## a single B adatom on bare TaC(100)
r2SCAN+rVV10 results
remark: not checked against measurements
E_ad, free-atom reference (negative for exothermic adsorption): -4.872 eV

## a single Si adatom on α-quartz SiO2(0001) with 9.7 geminal silanols per nm²
r2SCAN+rVV10 results
remark: not checked against measurements; the adatom is only metastable, as it can react with the surface
E_ad, free-atom reference (negative for exothermic adsorption): -0.883 eV

## lone Co adatom on the Sb-alloyed Ta(110) surface, with Sb in 25% of top-layer sites
r2SCAN+rVV10 results
remark: this method missed its lab check on metal adatoms; the adatom is metastable, as it's lower once it enters or rearranges the surface; the adatom is partly embedded, or the surface buckles under it; functionals disagree on its spin; the added element's arrangement is assumed
E_ad, free-atom reference (negative for exothermic adsorption): -4.156 eV

## single W adatom on 1.5% biaxially tensile-strained Ir(111)
RPBE results
remark: the same calculation in r2SCAN+rVV10 missed its lab check on metal adatoms
E_ad, free-atom reference (negative for exothermic adsorption): -6.390 eV

## single Ru adatom on monolayer WS2 under 3% of biaxial tension
HSE06+D3(BJ)//r2SCAN+rVV10 results
remark: the same calculation in r2SCAN+rVV10 missed its lab check on metal adatoms
E_ad, free-atom reference (negative for exothermic adsorption): -2.590 eV

## a single N adatom on Hf(0001)
r2SCAN+rVV10 results
remark: not checked against measurements; the slab's magnetism may be an artefact
E_ad, free-atom reference (negative for exothermic adsorption): -8.125 eV

## lone Mo adatom on the Zr-alloyed Al(111) surface, with Zr in 25% of top-layer sites
RPBE results
remark: the same calculation in r2SCAN+rVV10 missed its lab check on metal adatoms; the adatom is metastable, as it's lower once it enters or rearranges the surface; functionals disagree on its spin; the added element's arrangement is assumed
E_ad, free-atom reference (negative for exothermic adsorption): -2.209 eV

## one adsorbed Zr atom on an Ru(10-10) substrate
PBEsol results
remark: the same calculation in r2SCAN+rVV10 missed its lab check on metal adatoms
E_ad, free-atom reference (negative for exothermic adsorption): -8.152 eV

## lone copper atom on platinum (111) carrying 25% of a monolayer of iodine
RPBE results
remark: the same calculation in r2SCAN+rVV10 missed its lab check on metal adatoms; the added element's arrangement is assumed
E_ad, free-atom reference (negative for exothermic adsorption): -3.075 eV

## single adatom of Mn on a one-layer-thick MoSe2 sheet
PBEsol results
remark: the same calculation in r2SCAN+rVV10 missed its lab check on metal adatoms; a closer site of lower spin may have been missed
E_ad, free-atom reference (negative for exothermic adsorption): -1.099 eV

## lone Pd adatom on TiN(111) with O filling all the sites that the next N layer would occupy
RPBE results
remark: the same calculation in r2SCAN+rVV10 missed its lab check on metal adatoms; an idealized termination
E_ad, free-atom reference (negative for exothermic adsorption): -0.852 eV

## single adatom of In on a one-layer-thick WSe2 sheet
r2SCAN+rVV10 results
remark: this method missed its lab check on metal adatoms
E_ad, free-atom reference (negative for exothermic adsorption): -0.912 eV

## a single B adatom on Pd(111)
RPBE results
remark: not checked against measurements; the slab's magnetism may be an artefact
E_ad, free-atom reference (negative for exothermic adsorption): -6.090 eV

## one Ir adatom on graphene stretched biaxially by 1.5%
rev-vdW-DF2 results
remark: the same calculation in r2SCAN+rVV10 missed its lab check on metal adatoms
E_ad, free-atom reference (negative for exothermic adsorption): -1.635 eV

## a single Ni adatom on Ni(111) under 3% of biaxial compression
RPBE results
remark: the same calculation in r2SCAN+rVV10 missed its lab check on metal adatoms
E_ad, free-atom reference (negative for exothermic adsorption): -3.118 eV

## isolated In adatom on a 1T-ZrS2 monolayer
PBEsol results
remark: the same calculation in r2SCAN+rVV10 missed its lab check on metal adatoms
E_ad, free-atom reference (negative for exothermic adsorption): -2.722 eV

## isolated Ag adatom on the bare MgO(100) surface
PBEsol results
remark: the same calculation in r2SCAN+rVV10 missed its lab check on metal adatoms
E_ad, free-atom reference (negative for exothermic adsorption): -0.629 eV

## one adsorbed Ag atom on a (0001)-oriented Ti substrate compressed by 3% along both in-plane directions
r2SCAN+rVV10 results
remark: this method missed its lab check on metal adatoms; the clean slab's structure differs between functionals
E_ad, free-atom reference (negative for exothermic adsorption): -3.074 eV

## a single Co adatom on Mo(211)
r2SCAN+rVV10 results
remark: this method missed its lab check on metal adatoms; functionals disagree on its spin; the slab's magnetism may be an artefact
E_ad, free-atom reference (negative for exothermic adsorption): -4.574 eV

## one adsorbed Hf atom on an Mg(0001) substrate
RPBE results
remark: the same calculation in r2SCAN+rVV10 missed its lab check on metal adatoms; the adatom is partly embedded, or the surface buckles under it
E_ad, free-atom reference (negative for exothermic adsorption): -2.183 eV

## one Hf atom adsorbed on θ-TaN(0001) with NH occupying every site of the next N layer
RPBE results
remark: the same calculation in r2SCAN+rVV10 missed its lab check on metal adatoms; it has partly or wholly broken a bond of the surface; an idealized termination
E_ad, free-atom reference (negative for exothermic adsorption): -7.029 eV

## single tin adatom on the chlorine-terminated (111) surface of silicon (one chlorine atom per top-layer atom)
r2SCAN+rVV10 results
remark: this method missed its lab check on metal adatoms; the adatom is metastable, as it's lower once it enters or rearranges the surface
E_ad, free-atom reference (negative for exothermic adsorption): -0.883 eV

## lone Mo adatom on the Mn-alloyed Cu(111) surface, with Mn in 25% of top-layer sites
PBEsol results
remark: the same calculation in r2SCAN+rVV10 missed its lab check on metal adatoms; functionals disagree on its spin; the added element's arrangement is assumed
E_ad, free-atom reference (negative for exothermic adsorption): -4.297 eV

## one adsorbed Fe atom on an W(211) substrate
PBEsol results
remark: the same calculation in r2SCAN+rVV10 missed its lab check on metal adatoms
E_ad, free-atom reference (negative for exothermic adsorption): -5.516 eV

## single Ta adatom on monolayer h-BN under 1.5% of biaxial tension
r2SCAN+rVV10 results
remark: this method missed its lab check on metal adatoms; the program warned about an electronic state; functionals disagree on its spin
E_ad, free-atom reference (negative for exothermic adsorption): -0.884 eV

## a single Al adatom on bare InAs(110)
HSE06+D3(BJ)//r2SCAN+rVV10 results
remark: the same calculation in r2SCAN+rVV10 missed its lab check on metal adatoms; the adatom is metastable, as it's lower once it enters or rearranges the surface; the program warned about an electronic state
E_ad, free-atom reference (negative for exothermic adsorption): -2.357 eV

## single Cl adatom on bare CoSi2(111), ending in a Si-Co-Si trilayer
rev-vdW-DF2 results
remark: not checked against measurements
E_ad, free-atom reference (negative for exothermic adsorption): -3.235 eV

## isolated C adatom on the bare GaAs(110) surface
r2SCAN+rVV10 results
remark: not checked against measurements; the adatom is metastable, as it's lower once it enters or rearranges the surface
E_ad, free-atom reference (negative for exothermic adsorption): -3.872 eV

## single Au adatom on 3% biaxially tensile-strained Ag(111)
r2SCAN+rVV10 results
remark: this method missed its lab check on metal adatoms
E_ad, free-atom reference (negative for exothermic adsorption): -3.195 eV

## a single O adatom on Os(0001)
PBEsol results
remark: not checked against measurements
E_ad, free-atom reference (negative for exothermic adsorption): -6.307 eV

## single adatom of Os on a one-layer-thick MoTe2 sheet
HSE06+D3(BJ)//r2SCAN+rVV10 results
remark: the same calculation in r2SCAN+rVV10 missed its lab check on metal adatoms; the adatom is metastable, as it's lower once it enters or rearranges the surface
E_ad, free-atom reference (negative for exothermic adsorption): -2.884 eV

## isolated Ag adatom on the bare ZrN(100) surface
r2SCAN+rVV10 results
remark: this method missed its lab check on metal adatoms; the program warned about an electronic state
E_ad, free-atom reference (negative for exothermic adsorption): -2.138 eV